DFT results

formula & system & functional & remark & core-level Al 2p3/2 binding-energy shift (relative to the substrate's own line) [eV] \\
\hline
bare α-Al2O3 (0001) substrate & surface Al atom (bonded to 3 O, and to Cl of the adsorbate; 0.4 Å above the adsorbate-free surface's top heavy atom; one of 3 alike) beside reacted NbCl5 (split into Cl4Nb (on Al and O) and Cl (on Al)), at a coverage of 0.73/nm² & HSE06 ΔSCF on r2SCAN+rVV10 geometries & its lab check passed, but had no case like this; other products may be lower & 0.40 \\
pristine RuAl(110) & surface Al atom (bonded to 6 Ru and 3 Al, and to 2 C and Cr of the adsorbate; 0.1 Å below the adsorbate-free surface's top heavy atom; one of 2 alike) beside intact adsorbed Cr(CO)6, at a coverage of 1.00/nm² & RPBE ΔSCF on r2SCAN+rVV10 geometries & its lab check passed, but had no case like this; at best metastable, as a reacted form is lower & 0.69 \\